Calculated properties

DFT (r2SCAN) gives Ba2Pd5Ag5 (space group Pmmm) a shear modulus of 38.1 GPa, a Young's modulus of 99.8 GPa, a Poisson ratio of 0.31, a density of 8.98 g/cm³, a hydrostatic bulk modulus of 87.2 GPa and a universal anisotropy index of 0.17.

DFT (r2SCAN) gives SrRhZn11 (space group C2/m) a shear modulus of 33.0 GPa, a Young's modulus of 87.3 GPa, a Poisson ratio of 0.32, a density of 7.33 g/cm³, a hydrostatic bulk modulus of 83.0 GPa and a universal anisotropy index of 1.6.

DFT (r2SCAN) gives WPd4Pt (space group P2/m) a shear modulus of 81.6 GPa, a Young's modulus of 218 GPa, a Poisson ratio of 0.34, a density of 14.8 g/cm³, a hydrostatic bulk modulus of 223 GPa and a universal anisotropy index of 1.0.

DFT (r2SCAN) predicts that La3NiPt2In3 (space group P-62m) has a shear modulus of 30.9 GPa, a Young's modulus of 82.9 GPa, a Poisson ratio of 0.34, a density of 9.50 g/cm³, a hydrostatic bulk modulus of 85.9 GPa and a universal anisotropy index of 0.89.

DFT (r2SCAN) predicts that La5CrPb3 (space group P-62m) has a shear modulus of 14.8 GPa, a Young's modulus of 40.2 GPa, a Poisson ratio of 0.36, a density of 7.76 g/cm³, a hydrostatic bulk modulus of 46.7 GPa and a universal anisotropy index of 1.2.

DFT (r2SCAN) gives Rb2K3IrO6 (space group C2/m) a shear modulus of 18.2 GPa, a Young's modulus of 46.8 GPa, a Poisson ratio of 0.29, a density of 4.47 g/cm³, a hydrostatic bulk modulus of 35.6 GPa and a universal anisotropy index of 2.0.

r2SCAN+rVV10 predicts that InSeF (space group C2/m) has a shear modulus of 11.7 GPa, a Young's modulus of 31.1 GPa, a Poisson ratio of 0.33, a density of 5.58 g/cm³, a hydrostatic bulk modulus of 19.9 GPa and a universal anisotropy index of 12.

DFT (r2SCAN) gives Hf2Ta4C3P3 (space group C2/c) a shear modulus of 156 GPa, a Young's modulus of 383 GPa, a Poisson ratio of 0.23, a density of 12 g/cm³, a hydrostatic bulk modulus of 231 GPa and a universal anisotropy index of 0.28.